Simulation summary

Compound  System  Method  Remark  Result
bare Ru(0001) surface  reaction C4H11OSi* + H2O → SiMe3(OMe) + OH* at a full inhibitor layer of methoxytrimethylsilane (bound by SiMe3(OMe) → SiC4H11O* + ½ H2; 2.5 per nm²), A = 1.57 nm², P = 10 Pa  transition-state theory on rev-vdW-DF2//r2SCAN+rVV10  r2SCAN+rVV10 missed its lab check on layers' densities and losses; includes a rearrangement of the surface; some of the layer's molecules broke further as it was packed; the loss may only thin the layer  log10 of the site-normalized net reaction rate in s⁻¹ at 150 °C, with competing channels neglected -3.4; log10 of the site-normalized net reaction rate in s⁻¹ at 250 °C, with competing channels neglected -2.4; log10 of the site-normalized net reaction rate in s⁻¹ at 350 °C, with competing channels neglected -1.6; log10 of the site-normalized net reaction rate in s⁻¹ at 450 °C, with competing channels neglected -1.1
non-crystalline SiO$_2$ with 4.1 surface OH groups per square nanometer  reaction O-H* + MoO2Cl2 → O-MoO2Cl* + HCl at a full inhibitor layer of butyl(dimethylamino)dimethylsilane (bound by SiMe2(nBu)(NMe2) + H* → SiC6H15* + C2H7N; 2.1 per nm²), less one molecule per cell,, A = 1.45 nm², P = 10 Pa  transition-state theory on r2SCAN+rVV10  not checked against measurements; one patch of a glass that a learned potential made; the slab has a lower form; with estimated vibrations  log10 of the site-normalized net reaction rate in s⁻¹ at 250 °C, with competing channels neglected -0.9; log10 of the site-normalized net reaction rate in s⁻¹ at 400 °C, with competing channels neglected -0.9; log10 of the site-normalized net reaction rate in s⁻¹ at 550 °C, with competing channels neglected -0.9
amorphous Si$_3$N$_4$ film surface with NH$_2$ and NH site densities of 4.3 and 4.3 nm⁻², respectively  reaction [C7H5O2]* + Ru(tmm)(CO)3 → [C7H5O2]Ru(tmm)(CO)2* + CO (Ru(tmm)(CO)3 = tricarbonyl(trimethylenemethane)ruthenium) at a full inhibitor layer of benzoic acid (bound by PhCOOH + NH2* → C7H5O2* + NH3; 4.3 per nm²), A = 1.16 nm², P = 10 Pa  transition-state theory on r2SCAN+rVV10  not checked against measurements; from a constrained structure, not a true saddle; its edge-sharing tetrahedra may be unusually reactive; one patch of a glass that a learned potential made; the final products' energy is unknown; the slab has a lower form; with estimated vibrations  log10 of the site-normalized net reaction rate in s⁻¹ at 150 °C, with competing channels neglected -60.4; log10 of the site-normalized net reaction rate in s⁻¹ at 250 °C, with competing channels neglected -48.9; log10 of the site-normalized net reaction rate in s⁻¹ at 350 °C, with competing channels neglected -41.1
bare Cu(111) surface  reaction Ru(EtCp)(NC4H4) → Ru(NC4H4)* + EtCp* (Ru(EtCp)(NC4H4) = (ethylcyclopentadienyl)(pyrrolyl)ruthenium), A = 0.88 nm², P = 10 Pa  transition-state theory on rev-vdW-DF2//r2SCAN+rVV10  this method missed its lab check on sticking probabilities; a lower, reacted state exists; crowded by its periodic images; the product can fall back, so it assumes a further step that takes 1 s; the saddle may be that of another motion; with estimated vibrations  log10 of the site-normalized net reaction rate in s⁻¹ at 150 °C, with competing channels neglected -16.0; log10 of the site-normalized net reaction rate in s⁻¹ at 250 °C, with competing channels neglected -13.3; log10 of the site-normalized net reaction rate in s⁻¹ at 350 °C, with competing channels neglected -13.1; log10 of the site-normalized net reaction rate in s⁻¹ at 450 °C, with competing channels neglected -13.1
clean (100) surface of TiN  reaction [C2H5O]* + MoF6 → F* + [C2H5O]MoF5 at a full inhibitor layer of ethanol (bound by EtOH → C2H5O* + ½ H2; 6.7 per nm²), A = 1.78 nm², P = 10 Pa  transition-state theory on r2SCAN+rVV10  not checked against measurements; each molecule is taken to wait as the bound ion; from a constrained structure, not a true saddle; its electronic state is in doubt; other bonds change too; the adsorbed precursor is ionized, so this holds only at about one per cell; with estimated vibrations  log10 of the site-normalized net reaction rate in s⁻¹ at 250 °C, with competing channels neglected 1.9; log10 of the site-normalized net reaction rate in s⁻¹ at 400 °C, with competing channels neglected 3.3; log10 of the site-normalized net reaction rate in s⁻¹ at 550 °C, with competing channels neglected 2.7
non-crystalline TiO$_2$ with 4.1 surface OH groups per square nanometer  reaction Ru(tmm)(CO)3 → Ru(tmm)(CO)2* + CO (Ru(tmm)(CO)3 = tricarbonyl(trimethylenemethane)ruthenium) at a full inhibitor layer of ethanol (bound by EtOH + OH* → C2H5O* + H2O; 4.1 per nm²), A = 1.46 nm², P = 10 Pa  transition-state theory on rev-vdW-DF2//r2SCAN+rVV10  not checked against measurements; one patch of a glass that a learned potential made; with estimated vibrations  log10 of the site-normalized net reaction rate in s⁻¹ at 150 °C, with competing channels neglected -19.5; log10 of the site-normalized net reaction rate in s⁻¹ at 250 °C, with competing channels neglected -16.0; log10 of the site-normalized net reaction rate in s⁻¹ at 350 °C, with competing channels neglected -13.5
non-crystalline HfO$_2$ with 6.7 surface OH groups per square nanometer  reaction HfCl4 → HfCl3* + Cl*, A = 1.19 nm², P = 10 Pa  transition-state theory on HSE06-D3(BJ)//r2SCAN+rVV10  r2SCAN+rVV10 missed its lab check on sticking probabilities; one patch of a glass that a learned potential made; the product can fall back, so it assumes a further step that takes 1 s  log10 of the site-normalized net reaction rate in s⁻¹ at 150 °C, with competing channels neglected -2.7; log10 of the site-normalized net reaction rate in s⁻¹ at 250 °C, with competing channels neglected -2.1; log10 of the site-normalized net reaction rate in s⁻¹ at 350 °C, with competing channels neglected -1.7; log10 of the site-normalized net reaction rate in s⁻¹ at 450 °C, with competing channels neglected -1.5
Si0.5Ge0.5(100)-(2×1), with one H on each dimer atom  reaction Ge-H* + GeH4 → Ge-GeH3* + H2, 1.22 nm² cell, gas at 10 Pa  transition-state theory on rev-vdW-DF2//r2SCAN+rVV10  this method missed its lab check on sticking probabilities; one random arrangement of the alloy  log10 of the site-normalized net reaction rate in s⁻¹ at 150 °C, with competing channels neglected -17.2; log10 of the site-normalized net reaction rate in s⁻¹ at 250 °C, with competing channels neglected -13.4; log10 of the site-normalized net reaction rate in s⁻¹ at 350 °C, with competing channels neglected -10.9; log10 of the site-normalized net reaction rate in s⁻¹ at 450 °C, with competing channels neglected -9.0
amorphous Al2O3 with 7.2 OH per nm²  reaction Ru(tmm)(CO)3 → Ru(tmm)(CO)2* + CO (Ru(tmm)(CO)3 = tricarbonyl(trimethylenemethane)ruthenium) at a full inhibitor layer of acetylacetone (enol) (bound by Hacac + OH* → C5H7O2* + H2O; 3.6 per nm²), 1.11 nm² cell, gas at 10 Pa  transition-state theory on optB88-vdW//r2SCAN+rVV10  not checked against measurements; a higher saddle may lie on the way; a surface atom is drawn up, over an unknown barrier; an unconfirmed saddle; one patch of a glass that a learned potential made; the slab has a lower form; with estimated vibrations  log10 of the site-normalized net reaction rate in s⁻¹ at 150 °C, with competing channels neglected -23.0; log10 of the site-normalized net reaction rate in s⁻¹ at 250 °C, with competing channels neglected -18.6; log10 of the site-normalized net reaction rate in s⁻¹ at 350 °C, with competing channels neglected -15.7
bare W(110) surface  reaction PhCOOH → C7H5O2* + H* (by O-H scission; PhCOOH = benzoic acid), A = 1.13 nm², P = 10 Pa  transition-state theory on rev-vdW-DF2//r2SCAN+rVV10  this method missed its lab check on sticking probabilities  log10 of the site-normalized net reaction rate in s⁻¹ at 150 °C, with competing channels neglected 4.4; log10 of the site-normalized net reaction rate in s⁻¹ at 250 °C, with competing channels neglected 4.3; log10 of the site-normalized net reaction rate in s⁻¹ at 350 °C, with competing channels neglected 4.3; log10 of the site-normalized net reaction rate in s⁻¹ at 450 °C, with competing channels neglected 4.2
non-crystalline Ta$_2$O$_5$ with 4.7 surface OH groups per square nanometer  reaction O-H* + Ru(PhEt)(Et-chd) → O-Ru(PhEt)(Et-chd·H)* (Ru(PhEt)(Et-chd) = (1-ethyl-1,4-cyclohexadiene)(ethylbenzene)ruthenium), A = 1.27 nm², P = 10 Pa  transition-state theory on ωB97M-V//r2SCAN+rVV10  r2SCAN+rVV10 missed its lab check on sticking probabilities; a lower path may exist; a structure isn't fully relaxed; one patch of a glass that a learned potential made; the path runs on past a lower product; the product can fall back, so it assumes a further step that takes 1 s; the slab has a lower form; with estimated vibrations  log10 of the site-normalized net reaction rate in s⁻¹ at 150 °C, with competing channels neglected -6.8; log10 of the site-normalized net reaction rate in s⁻¹ at 250 °C, with competing channels neglected -6.1; log10 of the site-normalized net reaction rate in s⁻¹ at 350 °C, with competing channels neglected -7.5; log10 of the site-normalized net reaction rate in s⁻¹ at 450 °C, with competing channels neglected -8.6
Cu$_2$O(100) with 5.6 bridging OH per 100 Å² (model for the native oxide on copper)  reaction O-[C3H9Si]* + Ru(EtCp)2 → O-Ru(EtCp)* + [C3H9Si]EtCp (Ru(EtCp)2 = bis(ethylcyclopentadienyl)ruthenium) at a full inhibitor layer of (dimethylamino)trimethylsilane (bound by SiMe3(NMe2) + H* → SiC3H9* + C2H7N; 2.8 per nm²), less one molecule per cell,, A = 1.43 nm², P = 10 Pa  transition-state theory on optB88-vdW//r2SCAN+rVV10  not checked against measurements; from a constrained structure, not a true saddle; the final products' energy is unknown; with estimated vibrations  log10 of the site-normalized net reaction rate in s⁻¹ at 150 °C, with competing channels neglected -50.8; log10 of the site-normalized net reaction rate in s⁻¹ at 250 °C, with competing channels neglected -41.3; log10 of the site-normalized net reaction rate in s⁻¹ at 350 °C, with competing channels neglected -34.9
bare Mo(110) surface  reaction GaMe3 → GaMe2* + Me* (GaMe3 = trimethylgallium) at a full inhibitor layer of (dimethylamino)trimethylsilane (bound by SiMe3(NMe2) → SiC5H14N* + ½ H2; 2.0 per nm²), less one molecule per cell,, A = 1.54 nm², P = 10 Pa  transition-state theory on r2SCAN+rVV10  not checked against measurements; from a constrained structure, not a true saddle; the true top may be higher; with estimated vibrations  log10 of the site-normalized net reaction rate in s⁻¹ at 150 °C, with competing channels neglected 4.4; log10 of the site-normalized net reaction rate in s⁻¹ at 250 °C, with competing channels neglected 4.3; log10 of the site-normalized net reaction rate in s⁻¹ at 350 °C, with competing channels neglected 4.3
amorphous WO3 with 4.1 OH per nm² (a model of tungsten's native oxide)  reaction butanal → C4H7O* + H* (by C-H scission), 1.46 nm² cell, gas at 10 Pa  transition-state theory on optB88-vdW//r2SCAN+rVV10  r2SCAN+rVV10 missed its lab check on sticking probabilities; a higher saddle may lie on the way; an unconfirmed saddle; its electronic state is in doubt; one patch of a glass that a learned potential made; the product can fall back, so it assumes a further step that takes 1 s; with estimated vibrations  log10 of the site-normalized net reaction rate in s⁻¹ at 150 °C, with competing channels neglected -16.6; log10 of the site-normalized net reaction rate in s⁻¹ at 250 °C, with competing channels neglected -14.0; log10 of the site-normalized net reaction rate in s⁻¹ at 350 °C, with competing channels neglected -13.9; log10 of the site-normalized net reaction rate in s⁻¹ at 450 °C, with competing channels neglected -13.9
Si(100)-(2×1):H with one H per dimer atom  reaction SnCl4 → SnCl3* + Cl* (opening one of the surface's Si-Si bonds), A = 1.18 nm², P = 10 Pa  transition-state theory on ωB97M-V//r2SCAN+rVV10  r2SCAN+rVV10 missed its lab check on sticking probabilities; other bonds change too; with estimated vibrations  log10 of the site-normalized net reaction rate in s⁻¹ at 150 °C, with competing channels neglected -12.1; log10 of the site-normalized net reaction rate in s⁻¹ at 250 °C, with competing channels neglected -9.7; log10 of the site-normalized net reaction rate in s⁻¹ at 350 °C, with competing channels neglected -8.1; log10 of the site-normalized net reaction rate in s⁻¹ at 450 °C, with competing channels neglected -6.9
model native oxide of Mo: a-MoO$_3$, 4.1 OH nm⁻²  reaction [C2H5O]* + MoCl5 → Cl* + [C2H5O]MoCl4 at a full inhibitor layer of ethanol (bound by EtOH + OH* → C2H5O* + H2O; 3.4 per nm²), less one molecule per cell,, A = 1.46 nm², P = 10 Pa  transition-state theory on r2SCAN+rVV10  not checked against measurements; in the adsorbed product the ligand only bridges to the surface; one patch of a glass that a learned potential made; with estimated vibrations  log10 of the site-normalized net reaction rate in s⁻¹ at 250 °C, with competing channels neglected 3.8; log10 of the site-normalized net reaction rate in s⁻¹ at 400 °C, with competing channels neglected 3.3; log10 of the site-normalized net reaction rate in s⁻¹ at 550 °C, with competing channels neglected 2.5